## BaO<sub>8</sub>SbV<sub>2</sub> (#147)
HSE results
computed least direct gap: 0.85 eV

## CrCuRbSTe<sub>2</sub> (#11)
r²SCAN+rVV10 results
plasma frequency: 2.37 eV
rms Fermi velocity: 4.08 ×10⁵ m/s
resistivity times mean free path: 38.4 ×10⁻¹⁶ Ω m²
lowest plasma frequency: 0.32 eV
highest plasma frequency: 3.51 eV
resistivity times mean free path along best axis: 19.5 ×10⁻¹⁶ Ω m²

## CoGa<sub>3</sub>Tb<sub>8</sub> (#186)
r²SCAN results
formation energy: -0.46 eV/atom

## Br<sub>6</sub>CaMgRb<sub>2</sub> (#225)
r²SCAN+rVV10 results
mean Bader basin volume (Rb): 31.2 Å³
mean Bader basin volume (Ca): 13.0 Å³
mean Bader basin volume (Mg): 5.8 Å³
mean Bader basin volume (Br): 40.5 Å³

## C<sub>4</sub>Cr<sub>4</sub>U (#87)
r²SCAN results
shear modulus: 118 GPa
Young's modulus: 293 GPa
Poisson ratio: 0.24
density: 8.39 g/cm³
hydrostatic bulk modulus: 188 GPa
universal anisotropy index: 0.12

## SrNiAuGa2 (P4/nmm)
r²SCAN results
formation energy: -0.53 eV/atom

## TaWAl6 (P4/mmm)
r²SCAN results
mean Bader basin volume (Ta): 24.2 Å³
mean Bader basin volume (W): 33.4 Å³
mean Bader basin volume (Al): 10.8 Å³

## Ce<sub>2</sub>MgSi<sub>2</sub> (#127)
r²SCAN results
mean Bader basin volume (Ce): 23.6 Å³
mean Bader basin volume (Mg): 13.9 Å³
mean Bader basin volume (Si): 29.5 Å³

## CaGa<sub>6</sub>Y<sub>2</sub> (#191)
r²SCAN results
nearest neighbours (Ga–Ga): 2.40 Å
nearest neighbours (Y–Ga): 3.21 Å
nearest neighbours (Ca–Ga): 3.22 Å

## LaPd4Ga8 (I4/mmm)
r²SCAN results
nearest neighbours (Pd–Ga): 2.62 Å
nearest neighbours (Ga–Ga): 2.63 Å
nearest neighbours (La–Ga): 3.12 Å

## ordered HfTe<sub>1.5</sub>Se<sub>0.5</sub> (#164)
r²SCAN+rVV10 results
resistivity times mean free path along worst axis: 850 ×10⁻¹⁶ Ω m²

## ordered Zr<sub>3</sub>In<sub>0.5</sub>Ga<sub>1.5</sub> (#63)
r²SCAN results
largest spin moment within a sphere: 0.56 μB